crystal & space group & system & theory & remark & overall reaction energy, normalized per atom removed [eV] \\
\hline
bulk AlF3 & R-3c & etch reaction AlF3(s) + 2 pyridine(g) → AlF3(py)2(g) (py = pyridine) & HSE06-D3(BJ)//r2SCAN+rVV10 & only r2SCAN+rVV10 has a lab check's verdict & 0.40 \\